First-principles data

| formula | space group | system | theory | remark | result | lab value |
|---|---|---|---|---|---|---|
| Rb₂NaHgF₆(100) slab | I4/m, #87 | 12.3 Å thick | r²SCAN+SOC | - | work function 7.36 eV | - |
| KIO3 | R3c | - | GW (G0W0@HSE06) | - | theoretical widest gap near the Fermi level 5.358 eV; theoretical gap between filled and empty levels 5.358 eV | KIO3 (P1): optical gap = 4.02 eV (single crystal, 298 K, optical absorption edge) |
| SbAlTe₃(010) slab | P2₁/m, #11 | 8.1 Å thick | HSE12s | - | electron affinity 4.04 eV | - |
| Ag₂In₂GeO₆ | C2/m, #12 | - | TASK | - | mean electron effective mass 0.39 m_e | - |
| NaCrF₆ | R3̄, #148 | - | sX-LDA | - | largest spin moment on one atom 1.439 μB | - |
| HfZr₂S₄Se₂ | P3̄m1, #164 | - | PBEsol | - | theoretical widest gap near the Fermi level 0.491 eV; theoretical gap between filled and empty levels 0.491 eV | - |
| TiMoCoAl | F4̄3m, #216 | substitutional Nb on the Ti site (NbTi), 12.5% Nb substitution | TASK | - | density of states within about 0.4 eV of the Fermi level 0.458 states/eV per atom; spin polarisation near the Fermi level 27.94 %; net spin moment of the cell 31.76 μB; largest spin moment on one atom 1.812 μB | - |
| CoMg₄Zn₄ | P6̄, #174 | - | r2SCAN | - | density of states within about 0.4 eV of the Fermi level 0.456 states/eV per atom | - |
| SrNiGe₂(100) slab | Cmmm, #65 | 4.1 Å thick | r2SCAN | doubtful: the cells may differ in a second way, such as a distortion that only some of them made, so their differences needn't come from the stated change | work function 3.26 eV | - |
| HgZn₂S₂Se | R3m, #160 | - | optB88-vdW | - | theoretical gap between filled and empty levels 0.000 eV | - |
| YAgZrS₄ | Imma, #74 | - | SCAN+rVV10 | - | theoretical widest gap near the Fermi level 0.864 eV; theoretical gap between filled and empty levels 0.864 eV | - |
| Zr₃Co | Cmcm, #63 | - | HSE06 | - | density of states within about 0.4 eV of the Fermi level 0.872 states/eV per atom | - |